Calculated properties

Al1 Co1 Ti1(100) surface (space group I4mm, tetragonal), 4.2 Å slab by DFT (PBEsol) -> net magnetization 0.50 μ_B/atom
Co1 Fe6 Ni1 Pt2(110) surface (space group P4mm, tetragonal), 5.8 Å slab by HSE06 hybrid DFT -> net magnetization 2.24 μ_B/atom
Ir1 La3 O7 (space group Cmcm, orthorhombic) by DFT (PBEsol) -> net magnetization 0.17 μ_B/atom
Hf2 S3 Se3 V1 (space group Cm, monoclinic) by DFT-LDA -> net magnetization 0.12 μ_B/atom
Ga3 V1(100) surface (space group I4/mmm, tetragonal), 5.5 Å slab by r2SCAN meta-GGA (remark: doubtful: the cell may not be fully relaxed) -> net magnetization 0.44 μ_B/atom
Ru1 Ti3(110) surface (space group Fm-3m, cubic), 11.0 Å slab by BEEF-vdW -> net magnetization 0.45 μ_B/atom
Au1 Co1 F6 (space group P-1, triclinic), 2D slab, 2-layer stack by r2SCAN meta-GGA -> net magnetization 0.50 μ_B/atom
As2 Cr1 Sc1(11-20) surface (space group R-3m, rhombohedral), 5.6 Å slab by HSE06 hybrid DFT -> net magnetization 0.83 μ_B/atom